Calculated properties

Compound & Space group & Theory & Theoretical energy band gap [eV] \\
\hline
K3AuO2 & P41212 & HSE06 & 3.5 \\
Mn$_9$Fe$_{11}$Ge$_{12}$ & Amm2, #38 & r²SCAN & 0.0 \\
MgBe3Se4 & P-4m2 & HSE06 & 3.5 \\
RbY$_2$AsS$_2$ & P$\bar{3}$m1, #164 & HSE06 & 1.4 \\
Han purple (BaCuSi$_2$O$_6$) & I4/mmm, #139 & HSE06 & 4.3 \\
Cd$_9$Zn$_2$InPTe$_{11}$ & P3m1, #156 & HSEsol & 1.4 \\
In$_3$TeSe$_3$ & R$\bar{3}$, #148 & HSE06 & 0.0 \\
HgZn$_6$O$_7$ & C2, #5 & DD-RSH-CAM with spin-orbit coupling & 3.4 \\